DFT results

With DFT (PBE), we obtain for VTaC₂ (R-3m) (+0.5% biaxial strain in the (0001) plane) an out-of-plane strain ε⊥ for the (0001) orientation of -0.299 %.